Computed values

When gaseous AlCl3 is calculated with ωB97M-V//r²SCAN+rVV10 (remark: only r2SCAN+rVV10 has a lab check's verdict), the E_dim per dimer (negative = bound) is -1.37 eV.
When gaseous InF2Br is calculated with rev-vdW-DF2//r²SCAN+rVV10 (remark: only r2SCAN+rVV10 has a lab check's verdict), the E_dim per dimer (negative = bound) is -1.79 eV.